Simulation summary

Formula  System  Theory  Remark  Result
gas-phase protolysis WH2Cp2 + HI → WH2CpI + CpH  -  ωB97M-V//ωB97X-D3(BJ)  this method missed its lab check on transition metals' reaction enthalpies  Δ_rH(298 K) 133.6 kJ mol⁻¹; ΔG_rxn (100 °C, 1 bar) 113.4 kJ mol⁻¹; ΔG_rxn (200 °C, 1 bar) 108.3 kJ mol⁻¹; ΔG_rxn (300 °C, 1 bar) 103.4 kJ mol⁻¹; ΔG_rxn (400 °C, 1 bar) 98.7 kJ mol⁻¹
gas-phase reaction CH2ICHO → CH2CHO + I  -  PBE0-D3(BJ)  -  Δ_rH(298 K) 190.7 kJ mol⁻¹; entropy change on reaction at a temperature of 298 K and a pressure of 1 bar 123 J/(mol K)
the gas-phase reaction PH2Me → PH + CH4  -  ωB97M(2)//PBE0-D3(BJ)  not checked against measurements  ΔH_rxn at 298 K 185.3 kJ mol⁻¹
gas-phase reaction Al(CH3CH(CH2)CH3)Br2 → Al(CH3CH(CH2)CH3)Br + Br  -  r2SCAN-D4//PBE0-D3(BJ)  not checked against measurements  Δ_rH(298 K) 417.1 kJ mol⁻¹
protolytic cleavage of a ligand from NbCl5 by CH3CH(CH3)OH yielding Nb(CH3CH(CH3)O)Cl4 and HCl in the gas phase  -  PW6B95-D3(BJ)//ωB97X-D3(BJ)  the same calculation in ωB97M-V missed its lab check on transition metals' reaction enthalpies  Δ_rH(298 K) -39.6 kJ mol⁻¹
the gas-phase reaction Al(hfac)I2 → AlI2 + hfac  hfac: hexafluoroacetylacetonate  r2SCAN+rVV10//PBE0-D3(BJ)  not checked against measurements  Δ_rH(298 K) 540.0 kJ mol⁻¹
the gas-phase reaction Si(CH3)2(N(CH3)2)2 + B(OH)(OSiH3)2 → Si(CH3)2(N(CH3)2)(OB(OSiH3)2) + HN(CH3)2  second reactant: a molecular model of boron's hydroxyl; surface modeled: silica  PW6B95-D3(BJ)//ωB97X-D3(BJ)  not checked against measurements  Δ_rH(298 K) -60.7 kJ mol⁻¹
gas-phase reaction GaEtCl2 → GaHCl2 + C2H4  -  ωB97M(2)//PBE0-D3(BJ)  not checked against measurements  ΔH_rxn at 298 K 127.6 kJ mol⁻¹